| Compound | Space group | System | Functional | Remark | Result | observed |
|---|---|---|---|---|---|---|
| MoPt2Se8V | P2 | - | HSE06 | doubtful | largest spin moment on one atom 1.804 μB | - |
| Ga2Ge2Te5 | P-3m1 | +1% (0001) biaxial strain | r2SCAN+rVV10 | - | lattice constant a 4.125 Å; lattice constant c 16.58 Å; density 6.272 g/cm³; mean distance to the nearest neighbour 2.826 Å; shortest distance from Ge to its first shell of neighbours 2.892 Å; longest distance from Ge to its first shell of neighbours 2.955 Å | - |
| F4Xe | I4/m | at 8 GPa | mTASK | - | calculated band gap 4.50 eV | - |
| Al4AsN2Sb | Pmm2 | +2% (100) biaxial strain | PBEsol | doubtful: the k-mesh, or the interpolation on it, may be too coarse | energy relative to the unstrained cell 2.342 meV/atom; mean in-plane stress, positive in tension 0.068 GPa | - |
| H-phase AlNTi2 | - | +1.5% biaxial strain in (11-20), no Poisson relaxation | BLYP | - | calculated band gap 0.00 eV | unstrained AlNTi2 (MAX phase, P63/mmc): band gap 0 eV (a metal, no gap) |
| CN2O3Ti12 | Cmm2 | at 10 GPa | r2SCAN+rVV10 | - | volume 11.8 Å³ per atom | - |
| MnNbZn4 | F-43m | - | PET-OMat-S (machine-learned potential) | without LO-TO splitting | highest zone-center phonon 334 cm⁻¹ | - |
| AlPbZnZr | Pmmm | - | HSE06 | - | calculated band gap 0.00 eV | - |
| CdLa2NiO6 | R3 | ordering with R3 symmetry, 71% of pairs unlike | PET-MAD-S 1.6+D3(BJ) (machine-learned potential) | - | energy relative to the R-3 order with 57% unlike pairs 182.2 meV/atom | - |
| ordered In2S0.5Se2.5 | C2/m | - | PBEsol | - | volume 25.0 Å³ per atom | - |
| Sr2Fe3O5 | Cmmm | on the lattice of Sr2Cu3O5 | PBEsol | - | density of states within about 0.2 eV of the Fermi level 0.614 states/eV per atom; spin polarisation near the Fermi level -61.86 %; largest spin moment on one atom 3.000 μB | - |
| cubic AgBiBr6Cs2 | - | at 1.5 GPa | r2SCAN+D3(BJ) | - | volume 34.0 Å³ per atom | - |
| ordered Hf3Ga0.5Al0.5 | P-6m2 | - | r2SCAN | - | density 12.12 g/cm³; mean distance to the nearest neighbour 2.993 Å; lattice constant a 6.103 Å; lattice constant c 4.962 Å; mean distance from the Hf site to its 12 nearest neighbours 3.051 Å | - |
| Bi2Sb4SeTe8 | Cm | +3.6% (001) biaxial strain | vdW-DF3-opt2 | doubtful: the gap is so narrow that the bands may be crossed or inverted | calculated band gap 0.12 eV | - |
| ClFH8N2 | F-43m | at 5 GPa | HSE06+BSE | - | binding energy of the lowest direct exciton 0.906 eV; energy of the lowest bright exciton 6.958 eV; refractive index at 589 nm with excitons 1.709 | - |
| As2La2Pd | P6_3/mmc | - | PBEsol | - | volume 24.5 Å³ per atom | - |
| O2Ti | P6_222 | P3221 starting geometry | Buckingham (force field) | - | energy relative to the P63/mmc structure 13.80 meV/atom | - |
| BaCuOS | Pmmm | +1.5% uniaxial strain parallel to [001] | HSE03+SOC | - | density of states within about 0.2 eV of the Fermi level 0.265 states/eV per atom; mean Fermi velocity 5.847 10⁵ m/s; energy relative to the unstrained cell 0.627 meV/atom; uniaxial stress, positive in tension 0.695 GPa | - |
| FeO4Sb | I4_1md | +1.2% (001) biaxial strain | HSE06 | doubtful: the result may have an error that comes from the set-up or the analysis | largest spin moment on one atom 4.173 μB | - |
| Ga5P4As | R-3m | on the lattice of In5P4As | r2SCAN | doubtful | density of states within about 0.2 eV of the Fermi level 0.421 states/eV per atom | - |
| ordered EuMg0.5Zn0.5Al3 | C222 | - | PBEsol | - | magnetic moment 1.39 μB per atom | - |
| AuCu2GaS4 | I-42m | - | optB88-vdW | - | reflectance at 589 nm 4.313 %; refractive index at 589 nm 1.457; extinction coefficient at 589 nm 0.232; refractive index at 193 nm 2.126; extinction coefficient at 193 nm 1.453 | - |
| ordered MgBe2Se1.5Te1.5 | P3m1 | same cell size and shape as Cd2Be4Se3Te3 | r2SCAN0 | - | calculated band gap 2.97 eV | - |
| C12H4I4Se2S4 | P-1 | at 6 GPa | r2SCAN+rVV10 | - | lattice constant a 6.714 Å; lattice constant b 7.862 Å; lattice constant c 8.372 Å; density 4.148 g/cm³; mean distance to the nearest neighbour 1.486 Å; shortest distance from S to its first shell of neighbours 1.703 Å | - |